Computed values

Ni8MoCr (P4/m); WC (remark: doubtful: it includes the strain energy of another functional's geometry); ΔH_mix relative to CrNi4 (I4/m) and MoNi4 (I4/m) 5.504 meV atom⁻¹